DFT results

| compound | system | method | remark | result |
|---|---|---|---|---|
| near-interface Ga vacancy, SiO2 on the polar faces of GaN | GaN (000-1) N-face against SiO2, interface 2, 3.9 Å into GaN, site bonded to 4 N | r2SCAN | one site in one model; the same calculation in HSE06 missed its lab check | transition level above valence band of GaN (0/-1) 0.87 eV; transition level above valence band of GaN (-1/-2) 1.28 eV |
| interstitial H near the interface of Si3N4 on the polar faces of GaN | 3.7 Å into the GaN from interface 1, the Ga face, (0001), of GaN against Si3N4, bonded to 1 N at charge +1, bonded to 2 Ga at charge -1 | TASK | one site in one model; its depth differs with its charge; the same calculation in HSE06 missed its lab check | transition level above valence band of GaN (+1/-1) 2.39 eV |
| an N vacancy near the interface of Al2SiO5 on GaN(0001) | 6.1 Å into the GaN from interface 2, the N face, (000-1), of GaN against Al2SiO5, at a site bonded to 4 Ga | TASK | one site in one model; a metastable level in HSE06; the same calculation in HSE06 missed its lab check | transition level above valence band of GaN (+2/+1) 0.20 eV; transition level above valence band of GaN (+1/0) 2.92 eV; transition level above valence band of GaN (0/-1) 2.76 eV |
| Fe on Ga's site with added H near the interface of Al2O3 on GaN(0001) | 3.4 Å into the GaN from interface 1, the Ga face, (0001), of GaN against Al2O3 | HSE06 | one site in one model; the passivant doesn't stay bonded at the defect; its depth differs with its charge; not checked against measurements | transition level above valence band of GaN (+1/0) 1.41 eV |